First-principles data

| compound | space group | case | theory | remark | axial part (A∥ − A_iso)/2 of the niobium-93 hyperfine tensor [MHz] |
|---|---|---|---|---|---|
| monoclinic zirconia | P21/c, No. 14 | Cl substitutional on O adjacent to a Nb substitutional on Zr, charge -1, spin 1/2, on the O site with 3 Zr at a mean 2.09 Å, about C1 symmetry, nucleus: Nb with 6 O at 2.12 to 2.34 Å and 1 Cl at 2.39 Å, part of the defect and with the most spin | DD-PBE0 on HSE06 geometries | transition-metal guests' couplings missed their lab check; the orbital term is left out, and may be large | -73.3 |
| monoclinic HfO2 | P21/c | Nb on Hf's site next to a vacancy of O, charge -3, spin 1, on the O site with 3 Hf at a mean 2.08 Å, about C1 symmetry, nucleus: Nb with 4 O at 2.10 to 2.24 Å and 1 Hf at 2.78 Å, part of the defect and with the most spin | PBEsol on HSE06 geometries | transition-metal guests' couplings missed their lab check; the ground state is unsure; the orbital term is left out, and may be large | 22.6 |